{"formula": "a Si dangling bond (backed by two O and one Si) near the interface of SiO2 on Si0.75Ge0.25(110) strained to Si", "case": "1.4 Å into the amorphous SiO2 from interface 1", "xc": "HISS", "remark": "one site in one model; the same calculation in HSE06 missed its lab check", "(+1/0) charge transition level above the VBM of Si₀.₇₅Ge₀.₂₅ [eV]": 0.49}
{"formula": "interstitial H atom close to the interface of HfO₂/SiO₂ with Si₀.₇₅Ge₀.₂₅(001) pseudomorphically strained to Si", "case": "depth 0.5 Å in Si₀.₇₅Ge₀.₂₅ from interface 4 between its lower (001) face and SiO₂, coordinated by 1 Si at q = +1, by 1 Si at q = -1", "xc": "TASK", "remark": "one site in one model; a metastable level in HSE06; the same calculation in HSE06 missed its lab check", "(+1/0) charge transition level above the VBM of Si₀.₇₅Ge₀.₂₅ [eV]": 0.37}